Calculations on the Σ7 (321)[-111] symmetric tilt grain boundary in bcc Mo with r²SCAN (remark: this method missed its lab check) yield a grain boundary energy of 1.988 J m-2 and an excess volume divided by interface area, δV of 0.24 Å.
Calculations on SiCl2 on Ir(111) precovered with 0.25 ML O in fcc sites, (2×2) cell (0.98 intact molecules per nm²) with rev-vdW-DF2 (remark: a bond of the surface opens) yield a length of the shortest adsorbate-to-surface Si-Ir bond of 2.34 Å.
With harmonic transition-state theory on rev-vdW-DF2, we obtain for Ni(CO)3* dissociation into Ni(CO)2* and CO* on Ni(111) (remark: this method missed its lab check on barriers; no saddle was found on the path; a reactant or product has no intact minimum) a log10(k_rev/s⁻¹) at 300 °C, per site at unit coverages of 11.8.
With r²SCAN+rVV10, we obtain for NO adsorbed on amorphous SiO2 with 4.1 OH per nm² (coverage 0.69 per nm², intact) (remark: this method missed its lab check; one small patch, and a learned potential made the glass; the surface is metastable, as it has a lower form) a ΔE_ads (negative means binding) of -0.28 eV.
Calculations on the mean line of the regular O atoms 3 to 5.5 Å from the metal in the monoclinic HfO2(010) in a stack of metal-insulator-metal stack of monoclinic (010) HfO2 with (001) TiN electrodes with PBEsol on r²SCAN geometries (remark: one small model of the interface; the stack has a lower, rebuilt form) yield a standard deviation of per-atom O 1s shifts in the initial-state approximation of 0.31 eV.
With ωB97M-V//ωB97X-D3(BJ), we obtain for the gas-phase ion-pair formation e⁻ + InCl(NMe3) → In(NMe3)⁺ + Cl⁻ + e⁻ (remark: not checked against measurements) a 0 K thermochemical threshold energy of 5.78 eV.
With PBEsol, we obtain for the open [11-2] step on the (111) surface of Al (Fm-3m) (unreconstructed monatomic step, vicinal (243) surface, terrace width 8.5 Å, Al atom with coordination number 6 (cutoff 3.41 Å)) an outward displacement from the bulk position normal to the vicinal surface of -0.11 Å and an average relative bond-length change Δd/d_bulk of -2.6 %.
With HSE06 on r²SCAN geometries, we obtain for monoclinic β-Ga2O3 (C2/m) with 2.5% of the Ga atoms replaced by Sn (9.5×10²⁰ cm⁻³) (periodically repeated neutral dopants, site with 6 O neighbors, r2SCAN lattice constants of the pristine host, no SOC) (remark: this method missed its lab check) an optical effective mass along a of the undoped host in the rigid-band approximation at the same electron concentration of 0.424 mₑ, a rigid-band optical effective mass of the undoped host along the b axis at the same electron density of 0.410 mₑ and a rigid-band electron optical mass normal to the (001) plane of the dopant-free host at the same carrier concentration of 0.405 mₑ.
Calculations on the reaction [C5H13O2Si]* + Ru(tmm)(CO)3 → [C5H13O2Si]Ru(tmm)(CO)2* + CO (Ru(tmm)(CO)3 = tricarbonyl(trimethylenemethane)ruthenium) at a full inhibitor layer of trimethoxy(propyl)silane (bound by Si(nPr)(OMe)3 + H* → SiC5H13O2* + CH4O; 2.0 per nm²) on non-crystalline TiO2 with 4.1 surface OH groups per square nanometer (10 Pa gas pressure, 1.46 nm² cell) with transition-state theory on HSE06-D3(BJ)//r²SCAN+rVV10 (remark: not checked against measurements; an unconfirmed saddle; one patch of a glass that a learned potential made; with estimated vibrations) yield an Arrhenius activation energy referenced to the adsorbed state at 250 °C of 1.73 eV, a log10 of the rate constant from the adsorbed state in s⁻¹ at 250 °C of -3.9, a lg(k_rev/s⁻¹), T = 250 °C of 9.2 and a log10 of the reaction probability per surface collision at 250 °C of -15.9.
With a mean-field microkinetic model on optB88-vdW//rev-vdW-DF2 (worse than guessing on published processes), we obtain for thermal atomic layer deposition of MoSi2 from MoCl4 followed by SiH3N(CH3)2 on the Si-terminated (112) surface of tetragonal MoSi2 (doses: 10 Pa for 2 s then 100 Pa for 10 s, with 5 s purges) (remark: this model missed its lab check; some by-products' volatility is assumed; saturation is unsure, as dense layers rebuild the surface; a dose's limit may be the assumed depth at some temperatures) a T_min of the ALD window (scan range 50–400 °C) of 250 °C and an upper bound of the ALD temperature window, 50–400 °C scan of 350 °C.
With scalar-relativistic r²SCAN, we obtain for a pair of neutral Cd and Pt atoms in vacuum (b = 0 trajectory on the lowest electronic state found, as a function of relative translational energy) (remark: not checked against measurements) a minimum internuclear distance at a collision energy of 300 eV of 0.995 Å, a minimum internuclear distance at a collision energy of 1000 eV of 0.748 Å and a minimum internuclear distance at a collision energy of 3000 eV of 0.551 Å.
Calculations on adsorbed SiCl3N(CH3)2 on the Si-terminated (011) facet of IrSi (axes chosen so that b < a < c) with optB88-vdW//rev-vdW-DF2 (remark: the same calculation in rev-vdW-DF2 missed its lab check) yield a binding energy to the surface (negative if bound) of -1.13 eV and a formation energy against CH4(g), NH3(g), SiH4(g), HCl(g) and H2(g) of -2.35 eV.
With HSE06, we obtain for Cu2ScSi2 (I4/mmm) (after r2SCAN structural relaxation) a ρ₀λ product along a (constant mean free path approximation) of 18.3 ×10⁻¹⁶ Ω m², a c-axis ρ₀λ figure of merit in the constant-mean-free-path approximation of 18.8 ×10⁻¹⁶ Ω m² and a resistivity-mean free path product ρλ in the constant-λ approximation (from the orientationally averaged conductivity) of 18.5 ×10⁻¹⁶ Ω m².
Calculations on a 4-layer stack of InSe in AbbA BccB CbbC AccA stacking (stacking notation starts at the bottom, capitals mark anions) with LDA (remark: not checked against measurements) yield a lattice constant set equal to that of the freestanding monolayer of 3.951 Å, an electrostatic potential jump from the vacuum below to the vacuum above of 0.0 mV and an out-of-plane 2D polarization (positive upward) of 0.000 pC/m.
With HSE06, we obtain for a threefold-coordinated As with a dangling bond (bonded to one Al, one Ga and one In) near the interface of Al2O3 on As-terminated (001) In0.5Ga0.5As (bottom As-terminated (001) In0.5Ga0.5As/Al2O3 interface #2, site 0.8 Å into In0.5Ga0.5As) (remark: one site in one model) a M_tot (spin) for charge state -1 of 0.00 μB, a distance from the As atom to its nearest bonded neighbor, Ga, in the -1 charge state of 2.456 Å and an IAO charge of the As atom, charge state -1 of -0.33 e.
With PBEsol (partly with r²SCAN force constants) + T-matrix and Boltzmann transport, we obtain for interstitial F in diamond cubic Si (Fd-3m) (charge -1, no free-carrier scattering, 1e20 defects/cm³) (remark: the same calculation in r2SCAN missed its lab check on dopants that give free carriers) a κ_lat(200 K) of 141 W m-1 K-1, a κ_lat(400 K) of 65.4 W m-1 K-1 and a κ_lat(600 K) of 43.1 W m-1 K-1.
With r²SCAN, we obtain for wurtzite-structure AlN alloyed with In at 8.33% cation-site occupancy, In atoms filling entire columns along c (variable-cell relaxation to zero stress, Al44In4N48 supercell) (remark: not checked against measurements) a cell length a of 3.142 Å and a c of 5.042 Å.
Calculations on the reaction O-H* + SiMe2(nBu)(NMe2) → O-SiMe2(nBu)* + HNMe2 (SiMe2(nBu)(NMe2) = butyl(dimethylamino)dimethylsilane) on amorphous HfO2 with 6.7 OH per nm² (1.19 nm² cell, gas at 10 Pa) with transition-state theory on r²SCAN+rVV10 (remark: this method missed its lab check on sticking probabilities; one patch of a glass that a learned potential made) yield a lg(k_rev/s⁻¹), T = 250 °C of -6.2 and a log10 of the reaction probability per surface collision at 250 °C of -6.9.
With r²SCAN+rVV10, we obtain for polar Pca2₁ orthorhombic ZrO2 ((111) film with ε_xx = ε_yy = +3% in the film plane, monodomain, index 1 for the long axis, index 3 for the polarization direction relative to fluorite) (remark: not checked against measurements) an elastic modulus C11 of 240 GPa, an elastic modulus C22 of 355 GPa, an elastic modulus C33 of 362 GPa, an elastic modulus C23 of 102 GPa, an elastic modulus C13 of 55 GPa and an elastic modulus C12 of 73 GPa.
With r²SCAN on r²SCAN+rVV10 geometries, we obtain for the reaction Si-O + HCl → Si-Cl + H-O of one molecule with one Si-O bond in organosilicate glass (SiCOH) with CH2 as a quarter of its bridges (modelled as Si32C16O48H32) (at one 1.63 Å bond picked for a low transition state, with the attacked Si bonded to 3 O and 1 C, and the leaving O to 2 Si at an angle of 130° to the bond) (remark: the same calculation in r2SCAN+rVV10 missed its lab check on reaction energies; the glass is a bond-switching model; the attacked bond doesn't fully break) a ΔE_rxn (vs. free molecule + empty glass, negative = favourable) of 0.79 eV.
With r²SCAN-D4//ωB97X-D3(BJ), we obtain for the gas-phase ion-pair formation e⁻ + ZrCpBr3 → ZrCpBr2⁺ + Br⁻ + e⁻ (remark: not checked against measurements) a 0 K thermochemical threshold energy of 7.59 eV.
With rev-vdW-DF2, we obtain for the reaction 23 Mo(s) + Mo(CH2CHCHCH2)3(g) → 12 Mo2C(s) + 9 H2(g) (remark: this method missed its lab check, putting depositions too far uphill) a reaction energy (electronic) of -8.27 eV, a Gibbs free energy of reaction at 200 °C and 1 bar partial pressure of each gas of -14.92 eV, a Gibbs free energy of reaction at 300 °C and 1 bar partial pressure of each gas of -15.85 eV and a Gibbs free energy of reaction at 400 °C and 1 bar partial pressure of each gas of -16.83 eV.
Calculations on the reaction Ru(CH2CHCHCH2)(PhEt)* → Ru(PhEt)* + CH2CHCHCH2* on Ru(0001) (PhEt: ethylbenzene) with r²SCAN+rVV10//rev-vdW-DF2 (remark: this method puts whole depositions too far uphill) yield a ΔE of reaction with adsorbates at infinite separation of -0.90 eV.
With HSE06 on r²SCAN geometries, we obtain for a Ga atom (neighbours O at 1.85, 1.89, 1.91 and 2.03 Å; H at 1.69 Å; nearest metal In at 2.95 Å; 1.69 Å from the defect) at an O vacancy holding one H (charge -1; as H on metal; the missing O was bonded to 3 In and 1 Ga; nearest metals Ga at 2.0 Å, In at 2.2 Å, In at 2.3 Å, In at 2.7 Å and In at 3.0 Å) in amorphous InGaZnO4 of low density (5.53 g/cm³) (remark: such values missed their lab check; a learned potential made the glass; metals trap two of the electrons, and in HSE06 such forms are almost never as stable as charge +1) a ⁷¹Ga quadrupole coupling C_Q (eQV_zz/h) of 14.0 MHz and an electric-field-gradient (EFG) asymmetry η of 0.48.